Computed values

We ran r2SCAN meta-GGA on a Zn atom (bonded to 4 O; 2.80 Å from the defect) at an O vacancy holding one H (charge -1; as H on metal; the missing O was bonded to 2 In and 2 Zn; nearest metals Zn at 2.1 Å, In at 2.2 Å, In at 2.3 Å, Zn at 2.8 Å and Zn at 3.0 Å) in In-Zn-O in the amorphous phase (In:Zn at. ratio 1:3) (remark: not checked against measurements; a learned potential made the glass; it may ionize in a larger cell; metals trap two of the electrons, and in HSE06 such forms are almost never as stable as charge +1; without the cell's charged background, about 0.2 eV higher per unit of positive charge; with the core hole its sign may differ) and found that its initial-state Zn 1s binding-energy shift (relative to its element's mean in the defect-free film) is 0.05 eV and its initial-state Zn 1s binding-energy shift (relative to the same atom without the defect) is 0.12 eV.